AlB5N6 (P31m)
functional: DFT (LDA)
remark: doubtful: it includes the strain energy of another functional's geometry
energy of mixing from AlN and BN in the P63mc structure: 132.4 meV/atom